Calculated properties

1. trigonal K$_2$Ba$_2$Te$_2$O$_9$ in P$\bar{3}$m1: HSE06 calculated bandgap energy 1.08 eV
2. LuF3 in P63/m: r2SCAN calculated bandgap energy 8.58 eV